LDA run on Zn2SnGeAs4 [I-4] finished: transverse speed of sound in a polycrystal = 2.543 km/s, elastic Debye temperature = 293.8 K
HSE06 run on Fe3PtNi2 [P4/mmm], (110) facet, t_film = 5.5 Å finished: net magnetic moment = 1.93 μB/atom
optB88-vdW run on LaIr2Ge2 [P4/nmm], (100) facet, t_film = 4.3 Å finished: work function = 4.19 eV
r2SCAN+D3(BJ)-ATM run on BeAgVO4 [I-4], neutral Be interstitial, 35-atom cell, from the pure elements finished: formation energy = -0.58 eV
HSEsol run on Pd5InGe [P4/mmm], neutral Pd on the In site (PdIn), 28-site supercell finished: density of states within about 0.4 eV of the Fermi level = 0.319 states/eV per atom
PBEsol run on Pd7GaAs2Te2 [I4/mmm], I at the Te position (ITe), sublattice concentration 1/4 (remark: doubtful) finished: substitution energy = 0.26 eV
r2SCAN+rVV10+SOC run on YZn2Ga2 [I4/mmm] finished: formation energy = -0.49 eV/atom
HSE06 run on Ti3AlC [R-3m], Cl at the C position (ClC), sublattice concentration 1/7 finished: substitution energy = 3.16 eV
r2SCAN run on CaCu3Ir4O12 [Im-3], Ag at the Cu position (AgCu), sublattice concentration 1/6 finished: density of states within about 0.4 eV of the Fermi level = 0.632 states/eV per atom
r2SCAN+SOC run on zirconium monosulfide [P4/nmm], (100) facet, t_film = 16.1 Å finished: density of states within about 0.2 eV of the Fermi level = 0.500 states/eV per atom
HSE06 run on TiTa3Nb2C3 [P3m1], neutral C vacancy defect (VC) (site 3 of 3), 36-atom supercell, elemental reference states (remark: doubtful: it includes the strain energy of another functional's geometry) finished: formation energy = 2.99 eV
HSEsol run on Ba2CaUO6 [P21/c], (010) facet, t_film = 6.1 Å finished: calculated band gap = 3.44 eV
HSE06 run on wolframite-type scandium niobate [P2/c], Pb at the Sc position (PbSc), sublattice concentration 1/4 finished: calculated gap between filled and empty levels = 0.000 eV
PBEsol run on Ni2Sn3, (0001) film, about 11 Å thick, with Pd for the outermost Ni finished: density of states within about 0.2 eV of the Fermi level = 0.536 states/eV per atom
HSE12s run on iridium diboride [Pmmn] finished: density of states within about 0.2 eV of the Fermi level = 0.232 states/eV per atom
PBEsol run on KNaPH [P3m1] finished: volume = 22.3 Å³/atom
HISS run on MgScZrIr [F-43m], (110) facet, t_film = 18.8 Å finished: calculated band gap = 0.00 eV
HSE06 run on In2PSb [Cm], (010) surface, 8.8 Å film finished: surface energy = 0.47 J/m2
PBEsol run on HfZrBiSb [P-3m1], (11-20) facet, t_film = 6.2 Å finished: calculated band gap = 0.00 eV
MACE-MPA-0 (machine-learned potential) run on Eu2Rh2Al8Si3Ge [I4mm] finished: formation energy = -0.59 eV/atom
r2SCAN run on BaGeTe3 [P-1] (remark: doubtful: it relaxed to a cell whose proportions differ from the given one's by over 8%) finished: formation energy = -0.84 eV/atom
r2SCAN run on BaSr2Pd2 [Cmc21], (100) facet, t_film = 8.9 Å finished: density of states within about 0.2 eV of the Fermi level = 0.507 states/eV per atom
BEEF-vdW run on LaRh2Zn3 [P6/mmm], neutral La on the Rh site (LaRh), 36-site supercell finished: density of states within about 0.4 eV of the Fermi level = 0.554 states/eV per atom
r2SCAN+rVV10 run on CaYPd5Si2 [P4/mmm] finished: density of states within about 0.4 eV of the Fermi level = 0.441 states/eV per atom
HSE06 run on chromium triiodide, freestanding sheet finished: electron affinity = 4.38 eV
HSE12s run on AgCdInSe3 [Cm], (010) facet, t_film = 10.7 Å finished: ionization energy = 6.18 eV
PBEsol run on V7Al [Cmmm], neutral Al vacancy defect (Va_Al), 32-atom supercell, Al-rich conditions finished: formation energy = 3.20 eV
r2SCAN run on NbNi2Te2Se [P-1], neutral Ni on the Se site (NiSe), 36-site supercell finished: density of states within about 0.4 eV of the Fermi level = 0.625 states/eV per atom
r2SCAN run on BaSrMgIn [F-43m] finished: lattice constant a = 8.407 Å
SCAN+rVV10 run on Ta2CrCo [P4/mmm] finished: density of states within about 0.4 eV of the Fermi level = 0.813 states/eV per atom
HSE06 run on Ta4GaAlC2 [P-6m2] (remark: doubtful: it includes the strain energy of another functional's geometry) finished: formation energy = -0.66 eV/atom
LDA run on Y3AgGa12 [P4/mmm], neutral Ag on the Y site (AgY) (site 2 of 2), 32-site supercell finished: density of states within about 0.4 eV of the Fermi level = 0.374 states/eV per atom